Simulation summary

Formula	Space group	Case	Functional	Remark	Result	lab value
LiH	Fm-3m	Co substituting for Li, 1 in 27	SevenNet-l3i5 (machine-learned potential)	-	substitution energy 0.75 eV	-
(100)-oriented AsBeLi surface	P4/nmm	5.6 Å thick layer	PET-OMat-S (machine-learned potential)	-	surface energy 0.62 J/m²	-
Nb2AlC MAX phase	P63/mmc	neutral Al vacancy, 32-atom cell, from the pure elements	PET-MAD-S 1.6 (machine-learned potential)	-	defect formation enthalpy ΔHf 3.14 eV	-
Mn2O6SnZr	R3	-	rigid-ion Morse (force field)	not the ground state	Hill-averaged shear modulus GH 90.91 GPa; VRH-averaged elastic modulus E 231.7 GPa; ω_max(Γ) of the simulation cell 837.3 1/cm; mixing enthalpy with respect to R3c MnZrO3 and R3c MnSnO3 0.695 meV atom⁻¹; ν_VRH 0.274; polycrystalline longitudinal elastic wave velocity vl 7.154 km s⁻¹	-
PtPd2Bi3	R-3c	-	PBEsol	-	unit-cell parameter a 7.447 Å; c-axis lattice parameter 16.70 Å; ρ_calc 12.86 g/cm3; average distance from each atom to its closest neighbor 2.809 Å; minimum atomic pair distance r_min 2.776 Å	-
GaAl2As3	P3m1	neutral As vacancy (next to 4 Al), 24-atom cell	PBEsol	doubtful: the moment doesn't fit the electron count, so bands are partly filled on this k-mesh	calculated energy separation between the highest filled and lowest empty states 0.000 eV	-
Si2N2O	Cmc21	(010) surface, 8.2 Å film	PBEsol	-	calculated band gap Eg 3.20 eV	-
Hf3ZrO8	Amm2	neutral O vacancy (site 1 of 6), 24-atom cell	r2SCAN	-	calculated maximum gap around the Fermi energy 2.926 eV; calculated energy separation between the highest filled and lowest empty states 1.436 eV	-
inverse perovskite OPbSr3	-	-	MACE-MPA-0 (machine-learned potential)	-	bulk modulus B 45 GPa	-
(11-20)-oriented Hg2MgS3 surface	P3m1	4.1 Å thick layer	PBEsol+D3(BJ)	-	calculated minimum direct energy gap 1.935 eV	-
(100)-oriented AgAu2CuSn2 surface	Immm	8.1 Å thick layer	PW91	doubtful: it includes the strain energy of another functional's geometry	surface energy 0.82 J/m²	-
fcc Co	-	C_Co, 1 of 27 replaced	PBEsol	-	unit-cell parameter a 3.468 Å; average distance from the dopant site to its 12 nearest neighbors 2.528 Å; volumetric strain based on volume per atom 0.255 %	-
(010)-oriented Al3Cu2Ir surface	Cmmm	12.5 Å thick layer	optB88-vdW	-	DOS within ~0.2 eV of EF 0.299 states/eV per atom	-
W2SSe3	C2/m	sheet, 2 layers	PET-MAD-S 1.6+D3(BJ) (machine-learned potential)	-	energy of cleavage 0.47 J/m²	-
ordered MoSe1.5Te0.5	P3m1	Te_i^{0}, 24-atom host supercell	PBE+D3(BJ)	doubtful: the cells may differ in a second way, such as a distortion that only some of them made, so their differences needn't come from the stated change	largest host-atom relaxation distance 2.825 Å	-
AgCo2Cu	P4mm	-	PBE	-	atomic volume 13.0 Å^3/atom	-
(001)-oriented MgO surface	Pm-3n	3.8 Å thick layer	SevenNet-l3i5 (machine-learned potential)	-	surface energy 2.26 J/m²	MgO (Fm-3m): surface energy 1.2 J/m² ((001) face, extrapolated to 0 K, cleavage or contact angle)
Ge3SSe2Sn3Te3	Cm	-	r2SCAN	-	atomic volume 27.9 Å^3/atom	-
ordered W0.5Mo0.5Te2	P-6m2	Mo_i^{0}, supercell size: 24 atoms, reference: pure elements	rev-vdW-DF2	-	defect formation enthalpy ΔHf 2.73 eV	-
HgZn2Se3	Imm2	(100) surface, 4.1 Å film	PBE+D3(BJ)	doubtful: it includes the strain energy of another functional's geometry	surface energy 0.39 J/m²	-
(010)-oriented AlGa2Li3O6 surface	C2/m	4.3 Å thick layer	PBEsol	-	electron affinity (EA) 3.31 eV	-
(11-20)-oriented rhombohedral Bi surface	R-3m	11.5 Å thick layer	PBE	doubtful	DOS within ~0.2 eV of EF 0.124 states/eV per atom	-
WMoS2Se2	Pm	neutral Mo-on-W antisite (next to 4 S and 2 Se), 24-atom cell, from the pure elements	SevenNet-l3i5+D3(BJ) (machine-learned potential)	-	defect formation enthalpy ΔHf -0.21 eV	-
HfTe2	P-3m1	two-dimensional (2D) nanosheet, 3L	r2SCAN	-	electron work function 4.85 eV	-